Calculated properties

- Pa2TeS in R-3m: HSE06 hybrid DFT maximum absolute local magnetic moment on Pa (atomic-sphere integration) 0.86 μ_B
- trigonal BaLaPd2As2 in No. 164: r2SCAN meta-GGA elastic constant C11 147 GPa, elastic constant C12 81.9 GPa, elastic constant C13 39.5 GPa, elastic constant C33 114 GPa, elastic constant C44 30.5 GPa, elastic constant C14 -0.4 GPa
- monoclinic Cs3LiCu2Br8 in No. 12: r²SCAN+U+rVV10 absolute value of eQV_zz/h at the copper nucleus 74.6 MHz, highest ν_NQR(Cu) 40.8 MHz
- monoclinic Sr2PdSi2 in No. 12: r2SCAN meta-GGA perceptual lightness L* 72, CIE 1976 a* coordinate -2, b* value 5, chroma C* 6
- tetragonal Zr2Pd2Zn in No. 127: r2SCAN meta-GGA formation enthalpy -0.57 eV/atom
- hexagonal La3CoGa3Sn2 in No. 189: r2SCAN meta-GGA tin 5p occupation number per atom 2.7, occupied Sn 5p band center relative to the Fermi level -1.92 eV
- monoclinic Rb3Sc2CrS6 in No. 12: r2SCAN meta-GGA effective valence band density of states (300 K) 6.4e+19 per cm³, valence-band separation E_v1 − E_v2 within the VBM spin channel 0.00 eV, splitting between the highest spin-up and highest spin-down valence states 0.03 eV
- orthorhombic Li2S·5H2O in No. 63: r²SCAN+rVV10 average volume of lithium atoms by Bader partitioning 3.3 Å3, average volume of oxygen atoms by Bader partitioning 17.2 Å3, average volume of hydrogen atoms by Bader partitioning 2.1 Å3, average volume of sulfur atoms by Bader partitioning 30.2 Å3
- monoclinic Sc6GeP2S3 in No. 12: r2SCAN meta-GGA scandium 3d occupation number per atom 1.8, occupied Sc 3d band center relative to the Fermi level -3.29 eV, germanium 4s occupation number per atom 1.4, occupied Ge 4s band center relative to the Fermi level -8.71 eV, germanium 4p occupation number per atom 3.4, occupied Ge 4p band center relative to the Fermi level -2.12 eV
- monoclinic In2H2Te2SO11 in No. 15: r²SCAN+rVV10 shifted to the HSE06 gap threshold energy for direct absorption of 1 per micrometer 5.26 eV, calculated absorption edge offset above E_g 0.15 eV, threshold energy for direct absorption of 10 per micrometer 5.70 eV, α_direct at λ = 589 nm 0.00 per μm, ideal solar cell efficiency for a 0.5 μm thick absorber with direct absorption only 0.0 %
- Mg16PdAl12 in R3m: r2SCAN meta-GGA formation enthalpy -0.06 eV/atom
- BiZr4Te3 in Pmmn: r²SCAN+rVV10 unscreened Drude plasma energy 2.37 eV, minimum unscreened plasma energy over polarizations 1.96 eV, lowest plasmon energy ħω_pl 17.42 eV, solar-weighted absorptance of an optically thick sample 52 %, T_lum (film thickness 10 nm) 27 %, energy width ΔE of the hyperbolic window 0.00 eV
- monoclinic Cu(BF4)F in No. 15: r²SCAN+U total magnetic moment per atom 0.00 μ_B/atom
- GdRe4Si2 in Pnnm: r2SCAN meta-GGA silicon 3p occupation number per atom 2.9, occupied Si 3p band center relative to the Fermi level -4.17 eV
- ScVO2Br2 in Pmm2: r²SCAN+U+rVV10 shifted to the HSE06 gap threshold energy for direct absorption of 1 per micrometer 2.76 eV, calculated absorption edge offset above E_g 0.11 eV, threshold energy for direct absorption of 10 per micrometer 4.81 eV, α_direct at λ = 589 nm 0.00 per μm, ideal solar cell efficiency for a 0.5 μm thick absorber with direct absorption only 3.9 %
- Pd3ZnB in Cmmm: r2SCAN meta-GGA dip position in the reflection spectrum 740 nm, reflectance R(λ_dip) 50 %
- ZnF6 in P-1: r²SCAN+rVV10 electric field gradient V_zz at Zn 11.9 ×10²¹ V/m², EFG asymmetry (Zn) 0.28, absolute value of eQV_zz/h at the zinc nucleus 35.2 MHz, highest ν_NQR(Zn) 10.4 MHz
- KAmO3 in Pm-3m: r2SCAN meta-GGA electric field gradient V_zz at K 0.00 ×10²¹ V/m², electric field gradient V_zz at Am 0.00 ×10²¹ V/m², electric field gradient V_zz at O 7.54 ×10²¹ V/m², EFG asymmetry (O) 0.00, absolute value of eQV_zz/h at the oxygen nucleus 4.67 MHz, highest ν_NQR(O) 1.40 MHz
- orthorhombic NaTl4Br5 in No. 71: r2SCAN meta-GGA r2SCAN band gap without spin-orbit coupling 2.39 eV
- monoclinic C5H5N6NaO in No. 14: r²SCAN+rVV10 K/G 2.26, compressional wave velocity 4.34 km/s, shear sound velocity 2.29 km/s, Debye sound velocity v_D 2.56 km/s, T_Debye 354 K, minimal lattice thermal conductivity (k_min) 1.1 W/(m·K)
- rhombohedral Ba2NCl in No. 160: HSE06 hybrid DFT calculated energy band gap 2.28 eV
- monoclinic Ag6ZnGa2 in No. 12: r2SCAN meta-GGA interband ε_2 averaged over 800–2500 nm 50
- orthorhombic C2H6ClN5 in No. 19: r²SCAN+rVV10 H–N nearest-neighbor distance 1.02 Å, C–H nearest-neighbor distance 1.08 Å, nearest-neighbour N–N distance 1.31 Å, H–Cl nearest-neighbor distance 2.26 Å
- tetragonal Mg5AgAu2In2 in No. 127: r2SCAN meta-GGA electric field gradient V_zz at Ag -3.11 ×10²¹ V/m², EFG asymmetry (Ag) 0.00, electric field gradient V_zz at In 3.58 ×10²¹ V/m², EFG asymmetry (In) 0.77, absolute value of eQV_zz/h at the indium nucleus 66.9 MHz, highest ν_NQR(In) 10.6 MHz